| Formula | Symmetry | Case | Theory | Remark | Result |
|---|---|---|---|---|---|
| Ru3Ni | Pmmm | +2% biaxial strain in the (001) plane, other dimensions held | DFT-PBE | - | electronic density of states near the Fermi level (within about 0.2 eV) 1.260 states/eV per atom; average band velocity magnitude at EF 3.661 10⁵ m/s; total energy per atom referenced to zero strain 21.25 meV per atom; average in-plane stress (tensile positive) 11.94 GPa |
| NiAl2 | I4/mmm | - | DFT-PBEsol | - | electronic density of states near the Fermi level (within about 0.2 eV) 0.262 states/eV per atom; average band velocity magnitude at EF 7.944 10⁵ m/s |
| CuO (cupric oxide) | P4_2/mmc | - | PW91 | - | electronic density of states near the Fermi level (within about 0.2 eV) 0.570 states/eV per atom; average band velocity magnitude at EF 2.858 10⁵ m/s |
| Hg5STe4 | R3m | - | DFT-PBE | doubtful | electronic density of states near the Fermi level (within about 0.2 eV) 0.055 states/eV per atom |
| HgBiO2 | R-3m | - | PBE+D3(BJ) | - | electronic density of states near the Fermi level (within about 0.2 eV) 0.561 states/eV per atom; average band velocity magnitude at EF 3.315 10⁵ m/s; energy per atom referenced to the P63/mmc structure -0.37 meV per atom |
| GeSe (germanium selenide) | F-43m | - | DFT-PBE | - | electronic density of states near the Fermi level (within about 0.2 eV) 0.184 states/eV per atom; average band velocity magnitude at EF 3.532 10⁵ m/s |
| HfZr | R-3m | - | DFT-PBE | - | electronic density of states near the Fermi level (within about 0.2 eV) 1.528 states/eV per atom; average band velocity magnitude at EF 4.407 10⁵ m/s; arithmetic mean of the Voigt and Reuss shear moduli 38.71 GPa; VRH Young's modulus 102.4 GPa; C11 160.5 GPa; C12 71.65 GPa |
| CoRuAl2 | P4/mmm | -3% uniaxial strain along [001] | DFT-PBE | - | electronic density of states near the Fermi level (within about 0.2 eV) 0.629 states/eV per atom; average band velocity magnitude at EF 3.511 10⁵ m/s; total energy per atom referenced to zero strain 9.444 meV per atom; applied uniaxial stress (σ > 0 for tension) -7.913 GPa |
| Ni4AgCuSn2 | R-3m | +1.5% biaxial strain in the (10-10) plane | DFT-PBE | - | electronic density of states near the Fermi level (within about 0.2 eV) 0.578 states/eV per atom; total energy per atom referenced to zero strain 2.752 meV per atom; average in-plane stress (tensile positive) 1.888 GPa |
| ZrNbO4 | P-4m2 | +0.75% biaxial strain in the (001) plane | DFT (r2SCAN) | doubtful: the average over energy may be far from the value at the Fermi level itself, and can even change the other way | electronic density of states near the Fermi level (within about 0.2 eV) 0.646 states/eV per atom |
| Co3NiCu3Hg | P-6m2 | - | LAK | - | electronic density of states near the Fermi level (within about 0.2 eV) 0.723 states/eV per atom; spin polarization near the Fermi level -59.33 %; maximum atom-resolved spin moment 2.018 μB |
| WGeSi | I4mm | - | DFT-PBEsol | - | electronic density of states near the Fermi level (within about 0.2 eV) 0.162 states/eV per atom; average band velocity magnitude at EF 4.936 10⁵ m/s |